| Formula | Case | Theory | Remark | lg θeq for molecular adsorption at 250 °C, with no reactions considered |
|---|---|---|---|---|
| amorphous SiO₂ with 4.1 OH/nm² | methoxo(methyl)bis(methylcyclopentadienyl)hafnium adsorbed on a full inhibitor layer of trimethoxy(propyl)silane (bound by Si(nPr)(OMe)3 + H* → SiC5H13O2* + CH4O; 2.8 per nm²), 1.45 nm² supercell, gas pressure 10 Pa | transition-state theory on r2SCAN+rVV10 | not checked against measurements; one patch of a glass that a learned potential made; the slab has a lower form; with estimated vibrations | -9.1 |
| β-Si3N4(0001) with 6.0 OH and 6.0 NH per nm², carrying the product of O-H* + MoO2Br2 → O-MoO2Br* + HBr | H2 adsorbed, 1.50 nm² supercell, gas pressure 10 Pa | transition-state theory on rev-vdW-DF2//r2SCAN+rVV10 | not checked against measurements; the reference surface relaxed to a lower form; the slab has a lower form | -8.2 |